| crystal | space group | case | functional | calculated band gap [eV] |
|---|---|---|---|---|
| PtReTi2 | P4/mmm, No. 123 | - | LDA (VWN) | 0.00 |
| AsBa2F2SbZn2 | P4mm, No. 99 | -0.5% uniaxial strain along [100] | hybrid DFT (HSE06) | 0.56 |